Calculated properties

Q: What does DD-r²SCANH give for Al4Be6Si8C11N4 in #8?
A: The theoretical E_gap is 1.9 eV.

Task: estimate the r²SCAN+rVV10 result for Be2SiS4 in #4.
Answer: formation energy from the elements -1.0 eV per atom

Q: What does r²SCAN, from the optical spectrum give for SnLaSe in #129?
A: The intraband plasma frequency is 4.86 eV.

Task: estimate the DFT (r2SCAN) result for Hf18MgLi5N24 in #65.
Answer: polarised reflectance contrast ΔR at 633 nm 51 points, mean imaginary relative permittivity ε″ due to interband transitions in the 800–2500 nm range 5.7, ⟨σ_abs⟩/V over the 700–1350 nm band for a small sphere in H₂O 22.6 μm² per μm³ and ⟨σ_abs⟩/V over the 400–700 nm band for a small sphere in H₂O 16.6 μm² per μm³

Q: What does DFT (r2SCAN) give for OsRuSi4 in #64?
A: The theoretical minimum direct energy gap is 0.95 eV.

Q: What does hybrid DFT (HSE06) give for SnGe2O6 in #60?
A: The formation energy from the elements is -1.7 eV per atom.

Task: estimate the a learned potential, quasi-harmonic to first order, on a structure that the potential relaxed and DFT didn't result for MnYAsO6 in #149.
Answer: average linear thermal expansion coefficient at 300 K (machine-learning potential) 2.5 10⁻⁶/K, average linear CTE (300–1000 K, MLIP) 3.8 10⁻⁶/K, average Grüneisen parameter at 300 K from a machine-learning potential 0.51, αV KT (300 K, ML potential) 1.32 MPa/K, a-axis CTE at 300 K (MLIP) 1.8 10⁻⁶/K and b-axis CTE at 300 K (ML potential) 1.8 10⁻⁶/K

Task: estimate the Boltzmann equation in r²SCAN+U result for Mn2CoKO6 in #12.
Answer: relative contribution of phonon coherences to the lattice thermal conductivity at 300 K (BTE, r2SCAN+U) 1.36 % and mean phonon Γ/ω (r2SCAN+U, 300 K) 0.8 %

Task: estimate the DFT (r2SCAN) result for Ga2Cu3Sc in #164.
Answer: intermediate-to-maximum principal plasma frequency ratio 0.90, planar-surface αs 32 %, T_vis (daylight, 10 nm thick film) 41 %, quasi-static Q_LSPR (−ε1/ε2) at 633 nm 1.12, reflectance at 633 nm 69 % and polarised reflectance contrast ΔR at 633 nm 10 points

Q: What does HSE06+D3 give for beta-GaS?
A: The theoretical E_gap is 2.2 eV.
Experiment gives it a band gap of 2.5 eV.

Q: What does hybrid DFT (HSE06) give for Pt2PdSe3 in #135?
A: The net spin moment is 0.0 μB/atom.

Task: estimate the DFT (r2SCAN) result for Sn7SiO4 in #5.
Answer: ρ_calc 5.07 g/cm^3 and cohesive energy (E_coh) 4.33 eV per atom

Q: What does DFT (r2SCAN) give for SnZrBa3O6 in #167?
A: The ρ_calc is 6.10 g/cm^3, the ΔE vs. competing phases is 214 meV/atom and the cohesive energy (E_coh) is 5.69 eV per atom.

Q: What does hybrid DFT (HSE06) give for CsAg3Hg2SnAs4Te2Se10 in C2?
A: The theoretical minimum direct energy gap is 1.76 eV and the theoretical energy gap including spin-orbit interaction is 1.64 eV.

Q: What does DFT (r2SCAN) give for MnCN2 in #166 (temperature: 300)?
A: The r2SCAN BTE 4ph share of heat-carrying phonon scattering at T = 300 K is 20.0 % and the Λ at κ_cum/κL = 0.5 (r2SCAN phonon BTE, 300 K) is 14.9 nm.

Task: estimate the r²SCAN+U result for the (100) surface plane of FeBiO3 in #99.
Answer: γ_surf 1.0 J/m^2

Q: What does DFT-PBEsol give for Y4CON2 in R-3m?
A: The compression modulus is 143 GPa.

Task: estimate the r²SCAN+rVV10 result for Ga11Cd3Ag3Te20 in #146.
Answer: shear modulus G 16 GPa and Young's modulus of elasticity 40 GPa

Task: estimate the DFT-PBEsol result for Al3PtLi2O6 in #166 (wavelength: 633, thickness: 10).
Answer: lowest principal plasma energy 0.01 eV, intermediate-to-maximum principal plasma frequency ratio 1, reflectance at 633 nm 13 %, quasi-static Q_LSPR (−ε1/ε2) at 633 nm 0.00, CIELAB lightness 47 and CIELAB a* -3

Q: What does AMSET without the carriers' screening of phonons (r²SCAN's bands fitted to HSE06's, with spin-orbit coupling) give for AlCdCuTe3 in #8?
A: The ratio of POP to total scattering rate for electrons in the pristine crystal at T = 300 K is 95 %, the best-to-worst-axis S²σ ratio at 300 K from AMSET, at the electron concentration that maximizes the best-axis S²σ is 2.5, the peak n-type thermoelectric power factor S²σ at 300 K along the most favorable axis, from AMSET is 6.1 μW/(cm K²), the n-type electrical conductivity from AMSET at a carrier density of 10¹⁹ cm⁻³ and T = 300 K is 407 S/cm and the electron mobility at n = 10¹⁹ cm⁻³ and 300 K (AMSET) is 254 cm²/Vs.

Q: What does AMSET without the carriers' screening of phonons (r²SCAN's bands fitted to HSE06's, with spin-orbit coupling) give for CsScTe2 in R-3m (temperature: 900, bands: hse06, carriers: electrons, doping: 19)?
A: The thermoelectric power from AMSET for 10¹⁹ electrons/cm³ at 900 K is -486 μV/K, the (S²σ)_max (n-type, T = 900 K, AMSET) is 11.2 μW/(cm K²), the peak n-type thermoelectric power factor S²σ at 900 K along the most favorable axis, from AMSET is 15.3 μW/(cm K²), the best-to-worst-axis S²σ ratio at 900 K from AMSET, at the electron concentration that maximizes the best-axis S²σ is 5.1 and the peak dimensionless figure of merit for electron carriers at 900 K with an assumed phonon thermal conductivity κph is 0.68.

Task: estimate the DFT (r2SCAN) result for Bi4Ta6Nb12O13 in P4/mmm.
Answer: compression modulus 153 GPa

Task: estimate the r²SCAN+rVV10 result for GaCuGe2P4 in #121.
Answer: κ_lat along the a axis at 300 K from the phonon Boltzmann equation in r2SCAN 59.57 W/m·K, b-axis lattice thermal conductivity at 300 K from the Boltzmann transport equation with r2SCAN 59.57 W/m·K, κL,c(300 K) from DFT (r2SCAN) + phonon BTE 53.41 W/m·K, Λ at κ_cum/κL = 0.5 (r2SCAN phonon BTE, 300 K) 431.2 nm, directionally averaged lattice thermal conductivity κl at 300 K for a monoisotopic composition (Peierls–Boltzmann equation, r2SCAN) 63.45 W/m·K and r2SCAN BTE 4ph share of heat-carrying phonon scattering at T = 300 K 10.8 %

Q: What does DFT (r2SCAN) give for MgBaF4 in #36?
A: The mean linear thermal expansion coefficient at 300 K within the full quasi-harmonic approximation (r2SCAN) is 18.7 10⁻⁶/K, the fraction of the positive contribution to thermal expansion canceled by modes with negative Grüneisen parameters at 300 K (r2SCAN) is 1 % and the mean linear CTE mismatch with 17 × 10⁻⁶/K at 300 K (r2SCAN) is 0.4 10⁻⁶/K.